Simulation summary

[DFT-PBEsol] Ir₃RhAl₄ (I4/mmm), Ge replacing Al, 1 in 16: energy of substitution = 2.17 eV
[r2SCAN+SOC] half-Heusler MgPdSb (1 1 0) surface (F4̄3m), 11.1 Å film (remark: doubtful: it includes the strain energy of another functional's geometry): E_surf = 0.94 J m-2
[BLYP] BaY₃Ru (0 0 1) surface (Pmma), 13.3 Å film (remark: doubtful: it includes the strain energy of another functional's geometry): E_surf = 0.54 J m-2
[MVS] YRhGe (1 1 0) surface (Pnma), 9.1 Å film (remark: doubtful: the cells may differ in a second way, such as a distortion that only some of them made, so their differences needn't come from the stated change): density of states within about 0.2 eV of the Fermi energy = 0.667 states/eV per atom
[N12] Sc₃SiC (Pm3̄m), neutral C-on-Si antisite, 35-atom cell: density of states within about 0.4 eV of the Fermi energy = 0.533 states/eV per atom
[DFT-PBEsol] CoNiSi₂ (0 0 1) surface (P2₁), 13.3 Å film: density of states within about 0.2 eV of the Fermi energy = 0.479 states/eV per atom
[DFT-HSE06] ordered WAl₀.₅In₀.₅O₄ (P3̄m1): V/N = 17.7 Å^3/atom
[r2SCAN+D3(BJ)-ATM] MgY₄Zn₂Al (101̄0) surface (R3̄m), 7.3 Å film: E_surf = 1.36 J m-2
[DFT-PBEsol] AgPb₂ClBr₄ (C2/m), Bi replacing Pb, 1 in 6: energy of substitution = 1.82 eV
[r2SCAN+D3(BJ)] defect stannite zinc gallium selenide (I4̄2m), neutral Ga vacancy, 35-atom cell, from the pure elements: formation enthalpy = 4.58 eV
[DFT-r2SCAN] Ga₆AlP₃As₄ (Cm), Ti replacing Ga (site 3 of 6), 1 in 18: energy of substitution = 0.53 eV
[r2SCAN+D3(BJ)] ordered HfTaTe₀.₂₅Se₀.₇₅ (I4mm): ρ = 12.07 g/cm^3, mean nearest-neighbor separation = 2.758 Å, unit cell dimension a = 4.962 Å, lattice constant c = 20.13 Å, mean nearest-neighbour (NN) distance of selenium for a coordination number of 5 = 2.722 Å, mean nearest-neighbour (NN) distance of tellurium for a coordination number of 5 = 2.931 Å
[DFT (LDA)] Pb₄SnSeTe₄ (112̄0) surface (R3̄m), 9.0 Å film: ionization potential = 4.87 eV
[MACE-MPA-0 (machine-learned potential)] Cu₂MnSbS₄ (I4̄2m), neutral Mn vacancy, 32-atom cell, from the pure elements: formation enthalpy = 1.35 eV
[mBEEF] CrPO₅ (Cc), W replacing Cr, 1 in 4: total spin moment per cell = 4 Bohr magnetons, largest local spin magnetic moment μ_spin = 1.977 Bohr magnetons
[vdW-DF2] Ca2SCl2 (R-3m): V/N = 26.9 Å^3/atom